Q: What does r2SCAN+rVV10 give for SnGe7Se8 (space group Cm)?
A: The average distance between Sn and its 3 nearest neighbours is 2.762 Å and the average distance between Ge and its 3 nearest neighbours is 2.564 Å.

Task: estimate the r2SCAN+rVV10 result for Sn3O4 (space group P21/c).
Answer: average distance between Sn and its 3 nearest neighbours 2.088 Å